DFT results

| Formula | Symmetry | Functional | Result |
|---|---|---|---|
| Ag1 Mg2 Y1 | F-43m, #216 | DFT-PBEsol | elastic constant C44 39.42 GPa; Poisson's ratio (Hill average) 0.303; longitudinal speed of sound in a polycrystal 4.377 km/s; transverse speed of sound in a polycrystal 2.325 km/s; elastic Debye temperature 277.7 K |
| Co8 Ta1 | I4/mmm, #139 | PET-OMat-S (machine-learned potential) | elastic constant C44 122.7 GPa; Poisson's ratio (Hill average) 0.303; longitudinal speed of sound in a polycrystal 5.364 km/s; transverse speed of sound in a polycrystal 2.853 km/s; elastic Debye temperature 420.5 K |
| In1 Sb1 Te2 | R3m, #160 | DFT-PBEsol | elastic constant C44 24.21 GPa; Poisson's ratio (Hill average) 0.292; longitudinal speed of sound in a polycrystal 2.937 km/s; transverse speed of sound in a polycrystal 1.591 km/s; elastic Debye temperature 167.9 K |
| Hf6FeSn2 | P-62m | PET-OMat-S (machine-learned potential) | elastic constant C44 79.92 GPa; highest zone-centre vibration of the computed cell 218.2 cm⁻¹; Poisson's ratio (Hill average) 0.282; longitudinal speed of sound in a polycrystal 3.956 km/s; transverse speed of sound in a polycrystal 2.179 km/s; elastic Debye temperature 263.1 K |